Simulation summary

MoReSe4 in Cm | PBE+D3(BJ) | near-Fermi-level density of states (DOS, window half-width ≈ 0.2 eV): 0.416 states/eV per atom
VReS4 in P-6m2 | LDA | near-Fermi-level density of states (DOS, window half-width ≈ 0.2 eV): 0.853 states/eV per atom